{"formula": "substitutional Mn (for Al) at the Al3Sc(111)/Si-terminated cubic SiC(111) (3C) coincidence interface", "case": "1 solute per 1.16 nm², 4:13 surface unit cell match, twist angle 13.9°, SiC strain 4.1% and 4.1%", "xc": "r²SCAN", "remark": "this method missed its lab check; an idealized interface, with no sites tried inside the SiC; the conductor would break within itself first; includes a transfer of charge that parted faces wouldn't have", "Rice-Wang change in the work of separation per solute atom (negative if embrittling) (solute on the SiC fracture surface) [eV]": 1.13, "change in the work of separation per area (solute on the SiC fracture surface) [J/m²]": 0.16}
{"formula": "Bi at the Σ3 (111)[1-10] symmetric tilt grain boundary in bcc Mo", "case": "one solute atom per 0.69 nm²", "xc": "GGA-PBEsol", "remark": "only its sign in r2SCAN was checked against measurements", "Rice-Wang change in the work of separation per solute atom (negative if embrittling) (solute left where the cleavage finds it) [eV]": -2.66}